Simulation summary

1. Si36F8O68 model of FSG (SiOF) containing 7 atom % F, reaction Si-O + H2S → Si-SH + H-O of one molecule with one Si-O bond, one bond chosen for product stability, 1.63 Å long, coordination 4 O at the attacked Si and 2 Si at the leaving O, angle at that O 128°: r2SCAN+rVV10 (remark: not checked against measurements; the glass is a bond-switching model) energy of the molecule beside the bond before it reacts (relative to the free gas and the empty glass) 0.00 eV
2. Ir (Fm-3m), randomly distributed Hf_Ir substitutional defects, c = 12.0/100 per lattice site: PBEsol density 21.6 g/cm³, volume change from the perfect crystal with as many sites (uncertain by 0.5 points or more) 3.9 %
3. Ta2C (P-3m1), Pd on the Ta site (Pd_Ta): optB86b-vdW on r2SCAN geometries (remark: not checked against measurements) solution energy (against bulk Pd and bulk Ta) 2.50 eV
4. SiC (P63mc), Si on C's site at the threading edge (a-type) dislocation, 4H polytype, Burgers vector 1/3⟨11-20⟩, line along [0001], glide plane (1-100), lowest core structure found, one defect per 10.1 Å of line: dielectric-dependent r2SCAN hybrid on r2SCAN geometries (remark: the same calculation in r2SCAN missed its lab check in Si; the clean core has a lower form, which was corrected for; may not be converged with the cell's size; a better reconstructed core would probably bind less) binding energy to the dislocation (positive if they attract, charge 0) 5.60 eV
5. single Cr adatom on the Ta(100) surface: PBEsol (remark: the same calculation in r2SCAN+rVV10 missed its lab check on barriers; functionals disagree on its spin) hopping diffusion barrier in the easiest direction 1.009 eV
6. AlCl3 on the Al/Cu-terminated (101) facet of the θ phase of CuAl2: optB88-vdW//rev-vdW-DF2 (remark: the same calculation in rev-vdW-DF2 missed its lab check on binding energies) harmonic free energy of adsorption at 10 Pa (200 °C) -0.40 eV, harmonic free energy of adsorption at 10 Pa (300 °C) -0.16 eV, harmonic free energy of adsorption at 10 Pa (400 °C) 0.07 eV
7. amorphous InGaZnO_x (In/Ga/Zn molar ratio 10/1/1), Ga atom (with a share of the trapped electrons; neighbours O at 1.84, 1.88 and 1.94 Å; nearest metal In at 2.90 Å; 1.72 Å from the defect) at an O vacancy (charge 0; the missing O was bonded to 3 In and 1 Ga; nearest metals Ga at 1.7 Å, In at 1.9 Å, In at 2.4 Å, In at 2.9 Å and In at 3.5 Å): HSE06 ΔSCF on r2SCAN geometries (remark: not checked against measurements; a learned potential made the glass) core-level Ga 2p binding-energy shift (relative to its element's mean in the defect-free film) -0.37 eV
8. gaseous MgCp(NEt2), name: (cyclopentadienyl)(diethylamido)magnesium: binary-encounter-Bethe (BEB) theory on G0W0 levels//ωB97X-D3(BJ) (remark: not checked against measurements) total electron-impact ionization cross section at 50 eV 28.5 Å², total electron-impact ionization cross section at 70 eV 29.7 Å², total electron-impact ionization cross section at 100 eV 28.5 Å², total electron-impact ionization cross section at 200 eV 22.2 Å², total electron-impact ionization cross section at 500 eV 12.8 Å², total electron-impact ionization cross section at 1000 eV 7.72 Å²